Simulation summary

Task: estimate the DFT (r2SCAN) result for the N–S complex (N_O–S_O) in ZnO (charge +2, C1 symmetry, local vibrational mode: the 4th highest of 4, an asymmetric Zn-S-Zn stretch, in a phonon gap).
Answer: polar angle θ of the displacement relative to c (defect S) 35 °